DFT results

compound  space group  system  method  remark  net spin moment of the cell [μB]  largest spin moment on one atom [μB]
alpha-Mg3Sb2  -  substitutional Ag impurity at the Mg site (Ag_{Mg}) (6-fold site), -1.5% biaxial strain in the (0001) plane, 1/27 doping  AM05  doubtful  0.441  0.042
gallium aluminum nitride Ga2AlN3  Imm2, no. 44  substitutional Ti impurity at the Ga site (Ti_{Ga}), 1 out of 10  r²SCAN+D3(BJ)  -  0.926  0.602